Calculated properties

GeSi2C2Sn (space group I-4m2), Sn-site As (As_Sn), 1 in 5 | r2SCAN meta-GGA | electronic DOS in a window of about ±0.4 eV centered on the Fermi energy 0.096 states/eV per atom
MoP (space group P3m1) | r2SCAN meta-GGA | electronic DOS in a window of about ±0.4 eV centered on the Fermi energy 0.393 states/eV per atom
W2MoCrN4 (space group P3m1), neutral vacant W site (Va_W) (site 1 of 2), 32-atom cell | LAK | electronic DOS in a window of about ±0.4 eV centered on the Fermi energy 0.327 states/eV per atom | degree of spin polarisation around E_F -9.58 % | total spin moment m_s of the cell 11.32 Bohr magnetons | largest single-site spin moment (m_max) 2.819 Bohr magnetons
GeSb2Se2Te2 (space group R-3m) | AM05 (remark: doubtful: the average over energy may be far from the value at the Fermi level itself, and can even change the other way) | electronic DOS in a window of about ±0.4 eV centered on the Fermi energy 0.319 states/eV per atom
Zr2Fe (space group I4/mcm), Fe-site Mn (Mn_Fe), 1 in 8 | DFT-LDA | electronic DOS in a window of about ±0.4 eV centered on the Fermi energy 1.125 states/eV per atom
anti-CdI2-type Ti2O | WC | electronic DOS in a window of about ±0.4 eV centered on the Fermi energy 0.437 states/eV per atom
Ni8GeSi7 (space group Cm), Ag substituting for Ni (site 4 of 6), 6.25% Ag | r2SCAN meta-GGA | electronic DOS in a window of about ±0.4 eV centered on the Fermi energy 0.290 states/eV per atom
NiAl (space group P4/mmm), under -1% of biaxial strain in the (001) plane | r2SCAN meta-GGA | electronic DOS in a window of about ±0.4 eV centered on the Fermi energy 0.428 states/eV per atom